[r2SCAN+rVV10] Au₂NiSb₆ in P3̄1m: number of electrons in occupied 5p states per Sb atom = 3.3, DOS-weighted average of E − EF over occupied Sb 5p states = -3.48 eV
[r2SCAN meta-GGA] TaWMo6 in P4/mmm: bare intraband plasma frequency ħω_p = 6.35 eV, lowest plasmon energy ħω_pl = 10.96 eV, plasmonic figure of merit −ε′/ε″ at 633 nm = 0.04, percentage of solar radiation absorbed by an opaque slab = 34 %, daylight transmission at 10 nm thickness = 16 %, width of the hyperbolic region = 0.00 eV
[r2SCAN meta-GGA] Cu₂AgNaSe₂ in P3̄m1: formation energy from the elements = -0.43 eV/atom
[r2SCAN+U] NpFr₃Cl₆ in C2/m: unsigned on-site spin magnetic moment (Np, w/ SOC) = 3.57 μ_B, total ms (with SOC) = 3.88 μB per formula unit
[r2SCAN meta-GGA] GaCuTi in Immm: volume per atom = 14.4 Å^3/atom
[r2SCAN meta-GGA] AlRuLa₂ in Cm: plasma frequency = 2.17 eV, Fermi-surface rms average of vF = 2.55 ×10⁵ m/s, ρλ = 29.0 ×10⁻¹⁶ Ω m², minimum plasma energy ħω_p = 1.80 eV, highest plasma frequency ωp in any direction = 2.37 eV, figure of merit ρλ along the optimal transport axis = 23.8 ×10⁻¹⁶ Ω m²
[r2SCAN meta-GGA] Ga₃Sc₅Y in P6₃/mcm: average net Bader charge per Y atom = 1.18 e, average net Bader charge per Sc atom = 1.24 e, average net Bader charge per Ga atom = -2.45 e
[r2SCAN+U+rVV10] Fe₂AcCl₈ in P1̄: E_hull = 81 meV/atom, crystal density = 3.49 g/cm³, heat of formation with spin-orbit effects included = -1.678 eV/atom